First-principles data

monoclinic barium triselenide (BaSe<sub>3</sub>) (space group No. 7) / DFT-PBEsol / lowest optical-branch frequency at the BZ center (negative for an imaginary mode): 21.76 cm-1
Sc2CH2 (space group P-3m1), -0.5% biaxial strain in the (0001) plane / DFT-r2SCAN / electronic density of states near the Fermi level (within about 0.2 eV): 0.110 states/eV per atom / elastic strain energy: 0.491 meV per atom / average of the two in-plane principal stresses (tension taken as positive): -1.497 GPa